Computed values

Crystal	Space group	Theory	ΔE vs. the cubic diamond phase [meV/atom]
Si	Ia-3	CHGNet 0.3.0 (machine-learned potential)	118.6
Sn	Fm-3m	GFN1-xTB (tight binding)	-1221